Simulation summary

- RbPd$_{2}$O$_{3}$ [#166]: DFT (r2SCAN) isochoric specific heat at 298 K 0.345 J/(g K)